Calculated properties

With Boltzmann equation in r2SCAN+U, we obtain for Co₂AgNaO₄ (space group P3̄m1) (temperature: 300) a r2SCAN+U BTE lattice thermal conductivity κ_lat at room temperature, averaged over x, y and z of 43.92 W/mK, a smallest principal value of the r2SCAN+U lattice thermal conductivity tensor at room temperature of 12.49 W/mK, a ratio of the largest to the smallest principal lattice thermal conductivity at room temperature in r2SCAN with a Hubbard U correction of 4.8, a r2SCAN+U average phonon linewidth-to-frequency ratio at room temperature of 0.6 % and an off-diagonal share of the phonon thermal conductivity at room temperature in an r2SCAN+U BTE calculation of 0.33 %.